Simulation summary

crystal	case	method	remark	result
HCl adsorbed on Ru(0001) with an O precoverage of 9.8 nm⁻²	cell cross-section 1.02 nm^2	RPBE//rev-vdW-DF2	the same calculation in rev-vdW-DF2 missed its lab check on clean surfaces	ΔE_ads (negative for stable adsorption) 0.02 eV
SiHMe3 adsorbed on fluorinated anatase TiO2(101), with 5.2 terminal F and 5.2 bridging F per nm²	coverage 0.86 per nm², intact	ωB97M-V//r²SCAN+rVV10	not checked against measurements; at best metastable, as a reacted form is lower in r2SCAN+rVV10	binding energy to the surface (negative if bound) -0.41 eV
Al(CH₃)₂Cl adsorbate on the CoAl(110) slab with mixed Al–Co termination and a pre-existing adlayer of 6.6 CO units per nm²	cell cross-section 0.91 nm^2	RPBE//rev-vdW-DF2	the same calculation in rev-vdW-DF2 missed its lab check on clean surfaces	ΔE_ads (negative for stable adsorption) 0.20 eV
CHF₃ on hydroxyl-covered β-Ga₂O₃(010), terminal OH density 5.8 nm⁻², bridging OH density 5.8 nm⁻²	coverage 0.73 × 10¹⁴ cm⁻², molecular state	ωB97M-V//r²SCAN+rVV10	not checked against measurements	binding energy to the surface (negative if bound) -0.57 eV
Al(CH₃)₃ adsorbed on Rh(211) with an Cl precoverage of 5.6 nm⁻²	cell cross-section 1.07 nm^2	RPBE//rev-vdW-DF2	the same calculation in rev-vdW-DF2 missed its lab check on clean surfaces; a bond is so stretched that an adsorbate may be little more than its pieces; an adsorbed state may be short-lived; it may split as it lands	ΔE_ads (negative for stable adsorption) 0.32 eV; change in adsorbate binding energy from the clean surface (positive = weakened, negative = strengthened) 1.09 eV
Ni(iPr-amd)2 adsorbed on Al/Ni-terminated NiAl(110) precovered with 4.9 C2H5 per nm²	1.64 nm² cell, iPr-amd: N,N'-diisopropylacetamidinate	optB88-vdW//rev-vdW-DF2	the same calculation in rev-vdW-DF2 missed its lab check on clean surfaces	ΔE_ads (negative for stable adsorption) -1.34 eV
PF3 adsorbed on Ni-terminated δ-Ni2Si(100) (axes b < a < c) precovered with 1.9 PF3 per nm²	cell cross-section 1.05 nm^2	rev-vdW-DF2	this method missed its lab check on clean surfaces	ΔE_ads (negative for stable adsorption) -1.62 eV; change in adsorbate binding energy from the clean surface (positive = weakened, negative = strengthened) 0.01 eV
adsorbed CH₃CHNCH₃ on Al-terminated Ni₂Al₃(101̄1)	-	rev-vdW-DF2	this method missed its lab check	ΔE_ads (negative for stable adsorption) -2.30 eV; formation energy referenced to gas-phase CH₄, NH₃ and H₂ 1.16 eV
WF₆ on β-Si₃N₄(101̄0) with surface coverages of 4.5 NH₂/nm² and 4.5 NH/nm²	coverage 0.76 × 10¹⁴ cm⁻², molecular state	HSE06-D3//r²SCAN+rVV10	not checked against measurements; a bond of the surface opens	binding energy to the surface (negative if bound) -1.24 eV
OH on an AlN(101̄0) slab terminated by one NH₂ per top Al atom and one H per top N atom	coverage 1.08 × 10¹⁴ cm⁻², molecular state	rev-vdW-DF2//r²SCAN+rVV10	not checked against measurements	binding energy to the surface (negative if bound) -1.25 eV
W(CO)₆ on the fully Si–H terminated Si(110) surface	coverage 0.80 × 10¹⁴ cm⁻², molecular state	rev-vdW-DF2//r²SCAN+rVV10	not checked against measurements	binding energy to the surface (negative if bound) -0.31 eV
SiMe3(NHSiMe3) adsorbed on bare GaAs(110)	coverage 0.74 per nm², intact	RPBE-D3//r²SCAN+rVV10	the same calculation in r2SCAN+rVV10 missed its lab check	binding energy to the surface (negative if bound) -0.65 eV
AlCl₃ adsorbed on a RuAl(100) slab, Al-terminated and precovered with 2.5 EtCp per nm²	cell cross-section 1.61 nm^2	r²SCAN+rVV10//rev-vdW-DF2	the same calculation in rev-vdW-DF2 missed its lab check on clean surfaces; the search may have missed a lower arrangement of the layer	ΔE_ads (negative for stable adsorption) -2.01 eV
NF₃ on the fluorinated rutile SnO₂(110) surface carrying 4.7 terminal and 4.7 bridging F atoms per nm²	coverage 0.78 × 10¹⁴ cm⁻², molecular state	rev-vdW-DF2//r²SCAN+rVV10	not checked against measurements; depends on the slab's thickness	binding energy to the surface (negative if bound) -0.16 eV
SiI₂/MoSi₂(110) (tetragonal phase, Mo/Si-terminated)	-	r²SCAN+rVV10//rev-vdW-DF2	the same calculation in rev-vdW-DF2 missed its lab check; some starts fell apart, so it may be short-lived	ΔE_ads (negative for stable adsorption) -3.48 eV; formation energy referenced to gas-phase HI, SiH₄ and H₂ -3.29 eV
MoO2Cl2 adsorbed on bare Ge(111), with adatoms and rest atoms (2×2)	coverage 0.60 per nm², intact	r²SCAN+rVV10	this method missed its lab check; partly dissociated, with a bond stretched by over 18%; a bond of the surface opens	binding energy to the surface (negative if bound) -1.52 eV
SiH2Cl2 adsorbed on bare Ni(100)	coverage 1.04 per nm², intact	vdW-DF2	the same calculation in r2SCAN+rVV10 missed its lab check; at best metastable, as a reacted form is lower in r2SCAN+rVV10	binding energy to the surface (negative if bound) -0.36 eV
cyclo[CH2CH2CH2CH2CH2CH2CH2CH2] adsorbed on Ir(100)	-	rev-vdW-DF2	this method missed its lab check	ΔE_ads (negative for stable adsorption) -0.86 eV; formation energy (reference species: CH₄(g), H₂(g)) 4.61 eV
NH adsorbed on the clean m-HfO₂(1̄11) surface	coverage 0.76 × 10¹⁴ cm⁻², molecular state	ωB97M-V//r²SCAN+rVV10	not checked against measurements	binding energy to the surface (negative if bound) -2.42 eV
OH adsorbed on hydroxylated α-Al2O3(0001), with 5.1 terminal OH and 5.1 bridging OH per nm²	coverage 0.73 × 10¹⁴ cm⁻², molecular state	r²SCAN+rVV10	not checked against measurements; the gap nearly closes, so it's sensitive to the cell and method; at best metastable, as a reacted form is lower in r2SCAN+rVV10; a bond of the surface opens	binding energy to the surface (negative if bound) -1.33 eV
W(NtBu)2(NMe2)2 adsorbed on bare MgO(100)	coverage 0.57 × 10¹⁴ cm⁻², molecular state	rev-vdW-DF2//r²SCAN+rVV10	not checked against measurements	binding energy to the surface (negative if bound) -1.30 eV
ruthenocene adsorbed on clean NiO(100)	coverage 0.73 × 10¹⁴ cm⁻², molecular state	HSE06-D3//r²SCAN+rVV10	not checked against measurements; no Hubbard U	binding energy to the surface (negative if bound) -0.76 eV
octafluorocyclobutane adsorbed on bare Cu(100)	coverage 0.99 per nm², intact	rev-vdW-DF2	the same calculation in r2SCAN+rVV10 missed its lab check	binding energy to the surface (negative if bound) -0.26 eV
SiH₃Cl adsorbed on the CH₂CHCH₂-precovered Si-terminated CoSi₂(111) surface (6.3 CH₂CHCH₂/nm²)	cell cross-section 1.12 nm^2	optB88-vdW//rev-vdW-DF2	the same calculation in rev-vdW-DF2 missed its lab check on clean surfaces; the surface itself rearranges; the search may have missed a lower arrangement of the layer	ΔE_ads (negative for stable adsorption) -0.46 eV; change in adsorbate binding energy from the clean surface (positive = weakened, negative = strengthened) -0.10 eV
CoCp(CO)2 adsorbed on bare In0.5Ga0.5As(110)	coverage 0.69 per nm², intact	rev-vdW-DF2//r²SCAN+rVV10	the same calculation in r2SCAN+rVV10 missed its lab check; the alloy is an ordered stand-in	binding energy to the surface (negative if bound) -0.72 eV
CoCp2 adsorbed on bare GaN(10-10)	coverage 1.01 × 10¹⁴ cm⁻², molecular state	RPBE-D3//r²SCAN+rVV10	not checked against measurements; partly dissociated, with a bond stretched by over 18%	binding energy to the surface (negative if bound) -1.39 eV
H2 adsorbed on Ru/Si-terminated CsCl-type RuSi(110) precovered with 14.4 H per nm²	0.97 nm² cell	RPBE//rev-vdW-DF2	the same calculation in rev-vdW-DF2 missed its lab check on clean surfaces	ΔE_ads (negative for stable adsorption) 0.01 eV
dimethylaminotrimethylsilane (DMATMS) inhibitor on uncovered Au(111)	coverage 0.86 × 10¹⁴ cm⁻², molecular state	r²SCAN+rVV10	this method missed its lab check; the real surface's reconstruction is left out	binding energy to the surface (negative if bound) -1.00 eV
SiH₂I₂ adsorbate on the CoSi(100) slab with mixed Co–Si termination and a pre-existing adlayer of 4.3 PF₃ units per nm²	cell cross-section 1.17 nm^2	rev-vdW-DF2	this method missed its lab check on clean surfaces	ΔE_ads (negative for stable adsorption) -0.92 eV
atomic Cl adsorbed on Al/Cu-terminated θ-CuAl2(101)	-	rev-vdW-DF2	this method missed its lab check	ΔE_ads (negative for stable adsorption) -3.82 eV; formation energy (reference species: HCl(g), H₂(g)) -1.55 eV
HBr on the Si-terminated (101̄2) surface of NbSi₂ precovered with 6.5 Br/nm²	cell cross-section 1.53 nm^2	rev-vdW-DF2	this method missed its lab check on clean surfaces; the surface itself rearranges	ΔE_ads (negative for stable adsorption) -0.27 eV; change in adsorbate binding energy from the clean surface (positive = weakened, negative = strengthened) 0.00 eV
NH₂ on the SrO-terminated, hydroxylated tetragonal SrTiO₃(001) surface (3.3 nm⁻² OH bridging two Sr atoms, 3.3 nm⁻² lattice OH)	coverage 0.83 × 10¹⁴ cm⁻², molecular state	r²SCAN+rVV10	not checked against measurements; the real surface's reconstruction is left out; the surface is metastable, as it has a lower form	binding energy to the surface (negative if bound) -0.73 eV